DFT results

Compound	Symmetry	Case	Functional	Result
La<sub>2</sub>Co<sub>4</sub>ZnGe<sub>3</sub>	P-4m2	-	DFT (r2SCAN)	atomic volume 16.7 Å³ per atom
LaAg<sub>2</sub>HgSi	I4mm	-	PET-OMat-S (machine-learned potential)	minimum optical phonon frequency ω<sub>min</sub> at the Γ point (imaginary modes negative) 52.14 cm^-1
zinc-blende AlAs	F-43m	+2.4% shear strain between [001] and [110]	GFN1-xTB (tight binding)	strain energy per atom 1.470 meV/atom; shearing stress (τ) 0.909 GPa
ordered RbCl<sub>0.5</sub>Br<sub>0.5</sub>	P4/mmm	on the lattice of Cs2ClBr	DFT (PBEsol)	minimum optical phonon frequency ω<sub>min</sub> at the Γ point (imaginary modes negative) 33.94 cm^-1; relative permittivity ε<sub>r</sub> (electronic contribution, averaged over directions) 2.307; n<sub>avg</sub> (long-wavelength limit, mean over directions) 1.519; optical anisotropy Δn (n<sub>e</sub> − n<sub>o</sub>) -0.002